Calculated properties

formula & space group & case & theory & elastic strain energy [meV atom⁻¹] & mean in-plane stress σ$_{∥}$ (positive = tensile) [GPa] \\
\hline
SeZn & #129 & -1.5% biaxial strain parallel to (001) & r2SCAN+D3(BJ) & 2.497 & -1.228 \\
GeMgN$_{2}$ & #156 & +1% equibiaxial strain in (0001), other strain components zero & PET-MAD-S 1.6 (machine-learned potential) & 2.566 & 3.362 \\